Calculated properties

| crystal | case | functional | remark | result |
|---|---|---|---|---|
| hydroxylated (-111) face of monoclinic-phase HfO2 bearing 2.3 terminal and 2.3 bridging OH groups per square nanometer | C atom (bonded to 3 H and B, and to Hf of the surface) of intact adsorbed BMe3, coverage 0.76 × 10¹⁴ cm⁻² | HSE06 ΔSCF on r²SCAN+rVV10 geometries | not checked against measurements | core-level C 1s binding-energy shift (relative to C bonded to 3 H and B in gaseous BMe3) -1.74 eV |
| sinoite (Si2N2O) | defect pair of a boron atom occupying a silicon lattice site and an oxygen-on-nitrogen antisite defect, charge +1, spin 1/2, about C1 symmetry, nucleus: Si with 1 O at 1.60 Å and 3 N at 1.69 to 1.82 Å, 1.82 Å from the atom with the most spin | hybrid DFT (HSE06) | the isotropic part lacks core polarization | ²⁹Si Fermi contact term 24.6 MHz; ²⁹Si anisotropic hyperfine parameter b (with A∥ = a + 2b) 0.33 MHz |
| atomic Cl adsorbed on Ru/Si-terminated CsCl-type RuSi(110) precovered with 6.2 CO per nm² | A = 0.97 nm² | rev-vdW-DF2 | the surface itself rearranges | net charge of the adsorbed species by Bader analysis -0.71 e; adsorption-induced work function shift Δφ 0.13 eV; ω_max of the adsorbate (harmonic) 304 cm^-1 |
| B1-phase AlN with Sb occupying 8.33% of cation sites | zero stress, one Al44Sb4N48 special quasirandom structure (SQS) | r²SCAN+rVV10 | - | cell volume per cation 17.86 Å³ |